We ran PBEsol+DMFT on MnCuGa [P63/mmc] (+2.4% biaxial strain in the (11-20) plane) and found that its largest lasting moment of a d shell in the paramagnet is 3.385 μB and its largest instantaneous moment of a d shell is 3.564 μB.
We ran PBEsol on LaCS [#12] and found that its static permittivity is 17.0.